Calculated properties

compound  space group  theory  calculated smallest direct band-gap energy Eg,dir [eV]
monoclinic CdMgSb₄  C2, No. 5  HSE  1.30
rhombohedral SbSiSe₃  R-3, No. 148  r2SCAN+rVV10  0.73